Calculated properties

compound & space group & system & method & remark & result \\
\hline
polar orthorhombic hafnium oxide & Pca2$_{1}$, #29 & C$_{O}$–N$_{O}$ pair, charge 0, spin 1/2, on the O site with 4 Hf at a mean 2.18 Å and the O site with 4 Hf at a mean 2.18 Å, about C1 symmetry, nucleus: O with 3 Hf at 2.04 to 2.15 Å, 2.73 Å from the atom with the most spin & PBEsol on HSE06 geometries & the electron may be partly the host's own & isotropic hyperfine interaction with the oxygen-17 nucleus -5.88 MHz; anisotropic part b of the ¹⁷O hyperfine interaction (A∥ = a$_{iso}$ + 2b) -4.68 MHz; C$_{Q}$(¹⁷O) 1.37 MHz; net unpaired spin inside the atomic Voronoi polyhedron 0.035 electrons \\
α-alumina & - & Ni$_{Al}$ defect, charge 0, spin 1/2, about C1 symmetry, nucleus: O with 3 Al at 1.83 to 1.93 Å and 1 Ni at 1.96 Å, 1.96 Å from the atom with the most spin & PBEsol on HSE06 geometries & - & isotropic hyperfine interaction with the oxygen-17 nucleus -44.7 MHz; anisotropic part b of the ¹⁷O hyperfine interaction (A∥ = a$_{iso}$ + 2b) -13.9 MHz; C$_{Q}$(¹⁷O) 2.89 MHz; net unpaired spin inside the atomic Voronoi polyhedron 0.080 electrons \\
monoclinic gallium oxide & - & Ca$_{Ga}$–Zn$_{Ga}$ pair, charge -1, spin 1/2, on the Ga site with 4 O at a mean 1.84 Å and the Ga site with 6 O at a mean 2.00 Å, about C1 symmetry, nucleus: O with 3 Ga at 1.87 to 2.00 Å, 2.5 Å from the atom with the most spin & DD-PBE0 on HSE06 geometries & - & isotropic hyperfine interaction with the oxygen-17 nucleus -34.1 MHz; anisotropic part b of the ¹⁷O hyperfine interaction (A∥ = a$_{iso}$ + 2b) -21.2 MHz; C$_{Q}$(¹⁷O) 3.61 MHz; net unpaired spin inside the atomic Voronoi polyhedron 0.120 electrons \\
zinc oxide & - & Cu$_{Zn}$–S$_{O}$ pair, charge 0, spin 1/2, about Cs symmetry, nucleus: O with 3 Zn at 1.94 Å and 1 Cu at 2.12 Å, 2.12 Å from the atom with the most spin & HSE & rough, as it's sensitive to the k-mesh & isotropic hyperfine interaction with the oxygen-17 nucleus 2.03 MHz; anisotropic part b of the ¹⁷O hyperfine interaction (A∥ = a$_{iso}$ + 2b) -1.27 MHz \\
monoclinic zirconia & P2$_{1}$/c, #14 & Os$_{Zr}$ defect, charge +3, spin 1/2, about C1 symmetry, nucleus: O with 1 Os at 1.96 Å and 2 Zr at 2.16 to 2.17 Å, 1.96 Å from the atom with the most spin & r²SCAN on HSE06 geometries & in a test radical the isotropic part was over 25% off the all-electron value & isotropic hyperfine interaction with the oxygen-17 nucleus -2.72 MHz; anisotropic part b of the ¹⁷O hyperfine interaction (A∥ = a$_{iso}$ + 2b) -5.12 MHz \\
alpha-quartz SiO2 & P3221 & Ge on Si's site next to interstitial Na, charge 0, spin 1/2, about C1 symmetry, nucleus: O with 1 Si at 1.60 Å, 1 Ge at 1.85 Å and 1 Na at 2.19 Å, 1.85 Å from the atom with the most spin & DD-PBE0 on HSE06 geometries & this charge is never the stable one & isotropic hyperfine interaction with the oxygen-17 nucleus -30.4 MHz; anisotropic part b of the ¹⁷O hyperfine interaction (A∥ = a$_{iso}$ + 2b) -4.69 MHz; C$_{Q}$(¹⁷O) -6.12 MHz; net unpaired spin inside the atomic Voronoi polyhedron 0.028 electrons \\
rutile titanium dioxide & - & F$_{O}$–F$_{O}$ pair, charge 0, spin 1, about C2 symmetry, nucleus: O with 3 Ti at 1.86 to 2.03 Å, 2.03 Å from the atom with the most spin, mean of 2 alike & DD-PBE0 on HSE06 geometries & - & isotropic hyperfine interaction with the oxygen-17 nucleus 2.47 MHz; anisotropic part b of the ¹⁷O hyperfine interaction (A∥ = a$_{iso}$ + 2b) -1.12 MHz; net unpaired spin inside the atomic Voronoi polyhedron 0.013 electrons \\
HZO & Pc, #7 & Si$_{Hf}$–H$_{i}$ pair, polar orthorhombic phase, Hf and Zr in alternate (001) planes, charge 0, spin 1/2, about C1 symmetry, nucleus: O with 1 Si at 1.64 Å, 1 Hf at 2.12 Å and 1 Zr at 2.26 Å, 1.64 Å from the atom with the most spin & HSE & this charge is never the stable one & isotropic hyperfine interaction with the oxygen-17 nucleus -26.7 MHz; anisotropic part b of the ¹⁷O hyperfine interaction (A∥ = a$_{iso}$ + 2b) -5.76 MHz; C$_{Q}$(¹⁷O) 3.20 MHz; η$_{Q}$ 0.77; net unpaired spin inside the atomic Voronoi polyhedron 0.032 electrons; spin-up minus spin-down s occupation in the atom's PAW sphere 0.003 electrons \\